Computed values

Task: estimate the PBEsol+DMFT result for Fe7Cr6 [R-3m, #166].
Answer: largest lasting moment of a d shell in the paramagnet 0.625 μB, largest instantaneous moment of a d shell 2.234 μB and mass enhancement of the quasiparticles 1.591

Task: estimate the MACE-MPA-0 (machine-learned potential) result for Y4O3 [I4/mmm, #139].
Answer: bulk modulus 114 GPa

Task: estimate the r2SCAN result for Sc2TiN3 [Cmmm, #65].
Answer: density of states within about 0.4 eV of the Fermi level 0.216 states/eV per atom, shear modulus (Hill average) 184.5 GPa, Young's modulus (Hill average) 439.4 GPa, Poisson's ratio (Hill average) 0.191, longitudinal speed of sound in a polycrystal 10.17 km/s and transverse speed of sound in a polycrystal 6.285 km/s

Task: estimate the PBEsol result for CrSeBr [C2/m] (spins parallel).
Answer: largest spin moment on one atom 3.276 μB

Task: estimate the OFR2 result for AuCl3 [P21/c, #14] (+4.5% [001]/[010] shear strain).
Answer: median energy of the optical transitions 4.151 eV

Task: estimate the HSE06+D3(BJ) result for C4H8N2Te4 [C2/m, #12].
Answer: density of states within about 0.4 eV of the Fermi level 0.073 states/eV per atom

Task: estimate the vdW-DF-cx result for chalcopyrite CuBSe2 [I-42d, #122] (-4.5% (001) biaxial strain).
Answer: energy relative to the unstrained cell 34.40 meV/atom and mean in-plane stress, positive in tension -7.575 GPa

Q: What does r2SCAN give for CuCdHgGaSe4 [I-4, #82]?
A: The lattice constant a is 5.832 Å, the lattice constant c is 11.93 Å, the density is 6.236 g/cm³ and the mean distance to the nearest neighbour is 2.494 Å.